Simulation summary

SiCl3N(C(CH3)(NCH3))(CH3)* → SiCl2N(C(CH3)(NCH3))(CH3)* + Cl* on the Si-terminated IrSi(011) surface (b < a < c) / r²SCAN+rVV10//rev-vdW-DF2 (remark: the same calculation in rev-vdW-DF2 missed its lab check; a lower, chelated state may have been missed; DFT didn't follow the whole path) / energy barrier for the surface reaction from the adsorbed initial state 0.54 eV
reaction SiI3CH3* → SiI2CH3* + I* on Si-terminated ZrSi2(021) (axes c < a < b) / r²SCAN+rVV10//rev-vdW-DF2 (remark: the same calculation in rev-vdW-DF2 missed its lab check) / energy barrier for the surface reaction from the adsorbed initial state 0.18 eV / saddle-point energy with respect to the gaseous reactant -0.57 eV